Simulation summary

When YMo<sub>4</sub>N<sub>5</sub> (yttrium molybdenum nitride) [#57] is calculated with r2SCAN, the formation energy from the elements is -0.65 eV/atom.
We ran r2SCAN+U+rVV10 on molybdenum tribromide (MoBr<sub>3</sub>) [#193] and found that its formation energy from the elements is -0.86 eV/atom. In the lab, MoBr3 (phase not stated) shows a formation enthalpy of -283.7 kJ/mol (298.15 K, equilibrium measurements).
When Ag<sub>4</sub>Se (silver selenide) [#174] is calculated with r2SCAN+rVV10, the formation energy from the elements is 0.09 eV/atom.
We ran HSE06 on CaNbO<sub>3</sub>F [#33] and found that its formation energy from the elements is -3.14 eV/atom.
When AlOsO<sub>4</sub> (aluminum osmium oxide) [#113] is calculated with r2SCAN, the formation energy from the elements is -2.02 eV/atom.
We ran r2SCAN+rVV10 on Pb<sub>3</sub>Se<sub>4</sub> (lead selenide) [#3] and found that its formation energy from the elements is -0.56 eV/atom.
We ran r2SCAN+rVV10 on AgZn<sub>2</sub>InSe<sub>3</sub>S [#1] and found that its formation energy from the elements is -0.68 eV/atom.
When Cu<sub>4</sub>Al<sub>9</sub>Sb<sub>3</sub>O<sub>22</sub>F<sub>2</sub> [#2] (treated as non-magnetic) is calculated with r2SCAN+rVV10, the formation energy from the elements is -2.44 eV/atom.
When SrCu<sub>2</sub>F<sub>6</sub> (strontium copper fluoride) [#69] is calculated with r2SCAN, the formation energy from the elements is -2.54 eV/atom.
When CsAgF6 [P42/mcm] is calculated with r2SCAN, the formation energy from the elements is -1.51 eV/atom.
We ran r2SCAN on intermetallic ZrAgIn [#216] and found that its formation energy from the elements is -0.15 eV/atom.
We ran r2SCAN on intermetallic ThMn<sub>3</sub>Al<sub>2</sub> [#191] and found that its formation energy from the elements is -0.25 eV/atom.
We ran r2SCAN on Sc3GaN4 [Pmn21] and found that its formation energy from the elements is -1.75 eV/atom.
We ran r2SCAN+rVV10 on Co<sub>2</sub>Au<sub>2</sub>Se<sub>5</sub> (cobalt gold selenide) [#6] and found that its formation energy from the elements is -0.21 eV/atom.
When Ba<sub>3</sub>NiO<sub>5</sub> (barium nickel oxide) [#140] is calculated with r2SCAN, the formation energy from the elements is -2.24 eV/atom.
When Ca4MgAgSi2 [I4/mcm] is calculated with r2SCAN, the formation energy from the elements is -0.40 eV/atom.